Calculations on the reaction [C4H10N]* + Mo(CO)6 → [C4H10N]Mo(CO)5* + CO at a full inhibitor layer of butylamine (bound by BuNH2 → C4H10N* + ½ H2; 5.6 per nm²) on bare (100) face of TiN (10 Pa gas pressure, 1.78 nm² cell) with transition-state theory on r2SCAN+rVV10 (remark: not checked against measurements; from a constrained structure, not a true saddle; its electronic state is in doubt; the final products' energy is unknown; with estimated vibrations) yield a log10 of the net rate per site in s⁻¹ at 150 °C, ignoring competing reactions of -41.8, a log10 of the net rate per site in s⁻¹ at 250 °C, ignoring competing reactions of -34.2 and a log10 of the net rate per site in s⁻¹ at 350 °C, ignoring competing reactions of -29.0.

With r2SCAN+rVV10, we obtain for the reaction F* + HfCl4 → Cl* + HfFCl3 on amorphous HfO2 with 6.7 F per nm² (1.19 nm² cell) (remark: this method missed its lab check on barriers; one patch of a glass that a learned potential made; the saddle may be that of another motion; the slab has a lower form) an apparent barrier (transition state vs. separated reactants) of -1.13 eV.